compound & symmetry & case & functional & result \\
\hline
ordered CdS$_{0.875}$Se$_{0.125}$ & Cmmm, #65 & - & r²SCAN & cell length a 7.769 Å; cell length b 21.95 Å; unit-cell parameter c 3.883 Å \\
W$_{2}$MoS$_{4}$Se$_{2}$ & - & Fe$_{\mathrm{W}}$ (next to 6 S) in a sheet, 25% Fe substitution & AM05 & total magnetization of the cell 2 μB; maximum spin magnetic moment on a single atom 1.809 μB \\
cubic Y2O3 & Ia-3 & neutral H interstitial, 40-atom cell, Y-rich & PBEsol & formation enthalpy 2.06 eV \\
LiNiZn2 & Fm-3m & - & PBEsol & average DOS within approximately ±0.4 eV of the Fermi level 0.374 states/eV per atom \\